Calculated properties

Compound, Symmetry, System, Functional, Remark, Formation energy relative to that of Ni on Si's site [eV]
cubic cobalt disilicide, Fm-3m, Ni on Co's site near Co on Si's site, RPBE, not checked against measurements, 0.04